DFT results

Compound	Space group	Case	Theory	Calculated smallest valence-to-conduction band gap at the same k-point [eV]
OsK₂O₂Cl₄	I4/mmm	(101) slab, 21.7 Å film	HISS	4.167